hybrid DFT (HSE06) run on ScGa2N3 [P3m1, #156] finished: calculated bandgap energy = 3.01 eV
DFT (PBE) run on ordered Hf0.5Ti0.5Se2, sheet, both in-plane lattice constants changed by +2.25% finished: avg. NN distance r_NN = 2.621 Å, geometric thickness (center to center of the outermost atoms) = 3.094 Å, smallest first-neighbour distance of selenium = 2.608 Å, d_max from Se to its first coordination shell = 2.685 Å